First-principles data

beta-WP₂, Fe substituting for W (FeW), 1 in 12
functional: HSE06
average DOS within approximately ±0.4 eV of the Fermi level: 0.135 states/eV per atom
spin polarisation near the Fermi level: 2.07 %
net spin magnetisation per cell: 2.106 Bohr magnetons
maximum atom-resolved spin moment: 2.754 Bohr magnetons